Simulation summary

When the reaction H2* + Cl* → HCl* + H* on Si-terminated TaSi2(10-12) precovered with 9.2 Cl per nm² (1.53 nm² cell) is calculated with RPBE//rev-vdW-DF2 (remark: the surface itself rearranges; the layer rearranges into a lower form than its reference; the layer rearranges into a higher form than its reference, and a lower one may exist; an adsorbed state may be short-lived; the layer has a lower arrangement that the search missed; may include a further rebuilding of the surface; the layer is metastable), the activation barrier with respect to the separately adsorbed reactants is 1.44 eV.
When Au on Si's site next to interstitial Mn in diamond cubic Si (Fd-3m) (charge 0, spin 2, about Cs symmetry, nucleus: Si with 4 Si at 2.35 to 2.42 Å and 1 Mn at 2.77 Å, 2.77 Å from the atom with the most spin) is calculated with PBEsol on HSE06 geometries (remark: sensitive to the k-mesh; the isotropic part lacks core polarization), the ²⁹Si isotropic hyperfine coupling constant is -1.88 MHz and the ²⁹Si anisotropic HFCC A_aniso (A∥ = A_iso + 2A_aniso) is -1.16 MHz.
When [Rh(H2O)6]^3+ + CH2N5^- <=> [Rh(CH3N5)(OH)(H2O)4]^2+ + H2O (aqueous) (ligand, in any protonation state: 5-aminotetrazolate) is calculated with ωB97M-V/SMD//B3LYP-D4 with 12 explicit outer waters (remark: this method missed its lab check; the method's mean absolute error on like measurements is 2.5 log units), the log K for binding at 25 °C is 11.7 and the ΔG°_rxn(25 °C) is -66.5 kJ/mol.
When the gas-phase dissociative electron attachment e⁻ + Zr(OMe)4(PH3) → Zr(OMe)3(PH3)⁻ (as loosely held pieces) + OCH3 is calculated with r2SCAN-D4//ωB97X-D3(BJ) (remark: not checked against measurements), the Eth (thermochemical, 0 K) is 4.38 eV.
We ran LAK on r2SCAN geometries on an O atom (bonded to 1 In, 1 Ga and 2 Zn; 2.90 Å from the defect) at an O vacancy (charge +2; the missing O was bonded to 1 In, 2 Ga and 1 Zn; nearest metals In at 2.1 Å, Zn at 2.3 Å, Ga at 2.4 Å, Ga at 2.4 Å and In at 2.8 Å) in amorphous In-Ga-Zn oxide (In:Ga:Zn = 1:3:2) (remark: such values missed their lab check; a learned potential made the glass) and found that its C_Q (e²qQ/h) of ¹⁷O is -2.01 MHz.
We ran ωB97M-V/SMD//B3LYP-D4 on H2O2/HCl oxidation of the Si-H bond in the SiGe cluster model Si(GeH3)3-H, in water (concerted oxidation pathway, 3 extra explicit waters, 1 mol L⁻¹ pre-associated etchant) (remark: this method missed its lab check; probably too high, as this functional overestimates saddles with a long O-O bond) and found that its electronic energy of the transition state relative to the separated reactants (Si-O forms, H-O forms, Si-H breaks, O-O breaks and H transfer) is 93.6 kJ/mol.
We ran r2SCAN+rVV10 on the band of the O-H stretch of hydrogen-bonded OH bonded to two Hf (the higher in wavenumber of 2 such; one mode per cell) at the reacting site before the step O-H* + O-MoO2Cl* → (O)2MoO2* + HCl (earlier: MoO2Cl2 binds at O-H and loses Cl as HCl) on hydroxylated (-111) face of monoclinic-phase HfO2 with singly coordinated OH at 2.3 nm⁻² and bridging OH at 2.3 nm⁻² (1.3 nm² supercell) (remark: other bonds also changed, which the equation doesn't show) and found that its average length of the bonds undergoing the stretching vibration is 0.969 Å, its Cartesian IFC between the bonded atoms in the bond direction is 46.0 eV/Å² and its H···O H-bond distance is 2.10 Å.
We ran PBEsol on antimony cluster containing 5 atoms, supported on iridium(111) (lowest-lying isomer found, unreacted with the support) (remark: the same calculation in r2SCAN+rVV10 missed its lab check) and found that its per-atom dissociation energy of the supported cluster into isolated adatoms is -0.15 eV, its detachment energy of one atom to an isolated adatom is -0.26 eV, its energy released per atom on forming the adsorbed cluster from free gas-phase atoms (positive if exothermic) is 4.82 eV and its binding energy relative to separate adsorbed clusters of 3 and 2 atoms (positive if bound) is -0.45 eV.
When an O atom (bonded to 1 In and 3 Zn; 3.80 Å from the defect) at interstitial H (charge +1; as a hydroxyl; nearest metals Zn at 2.4 Å, Zn at 2.5 Å, In at 2.7 Å, In at 2.7 Å and Zn at 3.0 Å) in In-Zn-O in the amorphous phase (In:Zn at. ratio 1:2) is calculated with r²SCAN (remark: such values missed their lab check; a learned potential made the glass; the sign means little, as η is near 1), the C_Q (e²qQ/h) of ¹⁷O is 2.87 MHz and the asymmetry parameter η of the electric field gradient tensor is 0.94.
When the ligand transfer F* + AlCl(CH3)2 → Cl* + AlF(CH3)2, which hands Cl to the added Zr atom (originally bonded to 6 F; already with 1 Cl in place of as many F) on β-ZrF4(100) with one added ZrF4 unit (1.54 nm² cell) is calculated with RPBE//r2SCAN+rVV10 (remark: r2SCAN+rVV10 missed its lab check on barriers; a lower path may exist; a more strongly bound state lies off this path), the maximum energy climb along the path through desorption, from any state to a later one is 0.97 eV.
When Si-C scission in SiF3-CH2F by H3O⁺-mediated hydrolysis in water, modelling a low-k film before or after plasma exposure (3 additional explicit H₂O, etchant at 1 mol L⁻¹, associative reaction path) is calculated with LC-ωPBE-D3(BJ)/SMD//B3LYP-D4 (remark: this method missed its lab check; in ωB97M-V/SMD it lies below a neighboring minimum, so is no barrier from that side; probably too high, as the hydronium must stay beside the bond), the Gibbs free energy difference ΔG at 25 °C of transition state 1 (Si-O formation accompanied by H transfer) with respect to the sum of the isolated reactants is 42.6 kJ/mol.
We ran transition-state theory on rev-vdW-DF2//r2SCAN+rVV10 on the etch step (*N)2(*NH)SiF + HF(g) → (*N)(*NH)SiF2 + *NH (HF breaking the Si-N back bond (to *N), with a neighbouring group of the surface as the proton's relay) on β-Si3N4(0001) with a mixed termination of 6.0 OH nm⁻² and 6.0 NH nm⁻² (1.50 nm² supercell) (remark: r2SCAN+rVV10 missed its lab check on barriers; a higher saddle may lie on the way; a lower path may exist; the surface is metastable, as it has a lower form) and found that its log10 of the reaction rate per free site in s⁻¹ from the gas phase at 1 Torr and 25 °C is -26.4, its log10 of the reaction rate per free site in s⁻¹ from the gas phase at 1 Torr and 250 °C is -13.9, its log10 of the reaction rate per free site in s⁻¹ from the gas phase at 1 Torr and 600 °C is -7.2, its log10 of the rate constant in s⁻¹ for reaction from the adsorbed state at 25 °C is -25.5, its log10 of the rate constant in s⁻¹ for reaction from the adsorbed state at 250 °C is -9.1 and its log10 of the rate constant in s⁻¹ for reaction from the adsorbed state at 600 °C is -0.4.
We ran r²SCAN on an O atom (bonded to 3 In; 3.48 Å from the defect) at an O vacancy holding one H (charge -1; as H on metal; the missing O was bonded to 2 In and 1 Ga; nearest metals Ga at 1.9 Å, In at 2.2 Å, In at 2.3 Å, In at 3.0 Å and In at 3.6 Å) in In-Ga-O in the amorphous phase (In:Ga at. ratio 2:1) (remark: such values missed their lab check; a learned potential made the glass; it may ionize in a larger cell; metals trap two of the electrons, and in HSE06 such forms are almost never as stable as charge +1; includes a lasting rearrangement of the glass) and found that its C_Q (e²qQ/h) of ¹⁷O is 3.96 MHz and its asymmetry parameter η of the electric field gradient tensor is 0.72.
When the reaction Ti-O + H2S → Ti-SH + H-O of one molecule with one Ti-O bond in TiO2 in the amorphous state (one site selected for a low-lying transition state and product, d(Ti–O) = 2.08 Å, ∠Ti–O–Ti = 143°, attacked Ti with 5 O neighbors, leaving O with 2 Ti) is calculated with PBE0-D3(BJ) on r2SCAN+rVV10 geometries (remark: the same calculation in r2SCAN+rVV10 missed its lab check on reaction energies; a learned potential made the glass; other bonds change too; the search is unsure in glasses with a metal; the attacked bond doesn't fully break; includes a lasting rearrangement of the glass), the energy of reaction from the separated gas molecule and glass, negative when energetically favored is -0.25 eV.
When a carbon atom occupying an arsenic lattice site adjacent to a gallium antisite on the arsenic site in zinc blende GaAs (Cs-symmetric defect, net charge +1) is calculated with PBEsol at r2SCAN's lattice (remark: the structure may be metastable in r2SCAN; the ground state's spin is unsure), the average C–Ga bond length (4 bonds of the defect C, 64-site supercell, single k-point) is 2.028 Å.
We ran rev-vdW-DF2//r2SCAN+rVV10 on the etch step (*NH)2(*O)Si(OH) + H2O(g) + H2O(g) → (*NH)(*O)Si(OH)2 + *NH2 + H2O(g) (H2O breaking the Si-N back bond, with a second H2O as the proton's relay) on amorphous Si2N2O with 1.7 NH2, 3.4 OH and 3.4 NH per nm² (at the Si that starts bonded to O at 1.62, O at 1.66, N at 1.70 and N at 1.73 Å, whose 1.73 Å bond breaks, 1.18 nm² cell) (remark: not checked against measurements; its edge-sharing tetrahedra may be unusually reactive; one patch of a glass that a learned potential made; one site of one small amorphous model; the surface is metastable, as it has a lower form) and found that its ΔE (separated reactants → separated products) is -0.75 eV, its relative energy of the adsorbed product state (separated reactants = 0) is -1.36 eV and its energy required to desorb the volatile reaction product is 0.61 eV.